α-cristobalite SiO<sub>2</sub>(101) surface with 2.4 OSi(CH3)3 and 2.4 OH groups per nm², C atom (in a molecule with no bond to the surface; bonded to 3 H and C; one of 2 alike) of intact adsorbed iPrOH, coverage 0.61 per nm² | PBEsol ΔSCF on r2SCAN+rVV10 geometries (remark: its lab check passed, but had no case like this; one of several forms of this termination) | C 1s binding energy (referenced to the vacuum level of the adsorbate-free surface, calibrated to one measured line): 289.67 eV
Si<sub>2</sub>H<sub>6</sub>* dissociation to 2 SiH<sub>3</sub>* on the Mo(110) surface covered with 2.7 N(CH<sub>3</sub>)<sub>2</sub> per nm², 1.12 nm² cell | harmonic transition-state theory on r2SCAN+rVV10//rev-vdW-DF2 (remark: the same calculation in rev-vdW-DF2 missed its lab check on clean surfaces' barriers; only an estimate, as no saddle converged; may be too fast, as any rise to the separated fragments isn't counted; a reactant or product has no intact minimum) | log10 k<sub>b</sub> (s⁻¹ per site, unit coverages) at 300 °C: -29.7
ferroelectric orthorhombic hafnium dioxide, La dopant on a Hf site (La<sub>Hf</sub>), with the pure elements as reservoirs | rev-vdW-DF2 with HSE06 band edges (remark: not checked against measurements) | defect formation energy at mid-gap: 1.68 eV | lowest-formation-energy charge state at midgap: -1 e
amorphous Ga2O3, O atom (bonded to 3 Ga at 1.81 to 2.04 Å), defect-free, quenched sample 2 | LAK on r2SCAN geometries (remark: such values missed their lab check; a learned potential made the glass) | ¹⁷O C_Q: 4.61 MHz